Simulation summary

monoclinic ZnSiO3 (space group C2/m), -0.75% axial strain in the [010] direction / rigid-ion Morse (force field) (remark: doubtful: it relaxed to a cell whose proportions differ from the given one's by over 8%) / strain energy 0.331 meV per atom / uniaxial stress (+ tensile, − compressive) -1.429 GPa
2H-WSe2 (space group P63/mmc), -1.2% biaxial strain in the (0001) plane / DFT-LDA / strain energy 4.509 meV per atom / average in-plane stress (tensile positive) -3.086 GPa
rhombohedral Y2Sc3N5 (space group R-3m), -2% axial strain in the [0001] direction / DFT (PBEsol) / strain energy 5.608 meV per atom / uniaxial stress (+ tensile, − compressive) -7.005 GPa
orthorhombic Cd2SSe (space group Pmn21), under +3.6% shear between [100] and [010] / DFT-LDA / strain energy 1.650 meV per atom / τ_shear 0.579 GPa
monoclinic Fe7Co5Ni2 (space group P2/m), +2% axial strain in the [001] direction / MACE-MPA-0 (machine-learned potential) / strain energy 1.689 meV per atom / uniaxial stress (+ tensile, − compressive) 2.209 GPa
hexagonal K6ZnTe4 (space group P63mc), -2% biaxial strain parallel to (0001) / PET-MAD-S 1.6 (machine-learned potential) / strain energy 2.760 meV per atom / average in-plane stress (tensile positive) -0.605 GPa
Ga2AlBN4 (space group Pm), -2% biaxial strain in the (001) plane / DFT (PBEsol) / strain energy 11.62 meV per atom / average in-plane stress (tensile positive) -9.740 GPa
HfSSe (space group P3m1), +2% biaxial strain in the (0001) plane / PBE+D3(BJ) / strain energy 8.270 meV per atom / average in-plane stress (tensile positive) 2.876 GPa